formula & symmetry & case & functional & remark & result \\
\hline
SrPd2ZnAl & I-4m2 & (100) surface, 6.3 Å film & PET-OMat-S (machine-learned potential) & - & γ_surf 0.84 J/m² \\
Ba2LaPd4Sn3 & P-4m2, tetragonal & neutral Pd monovacancy (site 3 of 3), calculated in a cell of 30 atoms & r2SCAN & - & density of states within about 0.4 eV of the Fermi energy 0.610 states/eV per atom \\
Hf2ZrTiSe8 & P2, monoclinic & - & r²SCAN+D3(BJ) & - & E_f -1.49 eV/atom \\
Ta3Mo5 & Im-3m, cubic & neutral Ta on the Mo site (next to 8 Mo), 32-atom simulation cell, Mo-rich chemical potentials & optB88-vdW & doubtful: it includes the strain energy of another functional's geometry & E_form 0.07 eV \\
Ca2PtPdSn4 & Amm2 & Ag substituting for Pd, 1 in 4 & PBEsol & - & density of states within about 0.4 eV of the Fermi energy 0.346 states/eV per atom \\
YSc4AlN6 & Pmm2, orthorhombic & neutral N monovacancy (site 2 of 6), vs. pure elements, 48 atoms/cell & PET-OMat-S (machine-learned potential) & - & E_form 2.64 eV \\
Cd2Zn4S3Se3 & Pmm2 & - & HSE06 & - & calculated largest energy gap near the Fermi level 2.105 eV; calculated energy gap between occupied and unoccupied states 2.105 eV \\
CaMgAl4 & F-43m, cubic & - & SOGGA & - & density of states within about 0.4 eV of the Fermi energy 0.536 states/eV per atom \\
HfTa2MoC3 & Cm, monoclinic & - & N12 & - & density of states within about 0.4 eV of the Fermi energy 0.323 states/eV per atom \\
CaO4Cl2 & - & neutral O monovacancy in a sheet, calculated in a cell of 28 atoms & PBEsol & doubtful & conduction band minimum below the vacuum level 1.96 eV \\
zinc-blende ZnS & F-43m, cubic & Ti dopant on a Zn site, site fraction 1/16 & vdW-DF2 & - & energy of substitution 0.05 eV \\
CuZn2GaSe4 & R3m, rhombohedral & neutral Zn monovacancy (site 1 of 2), calculated in a cell of 32 atoms & r2SCAN & doubtful: the average over energy may be far from the value at the Fermi level itself, and can even change the other way & density of states within about 0.4 eV of the Fermi energy 0.208 states/eV per atom \\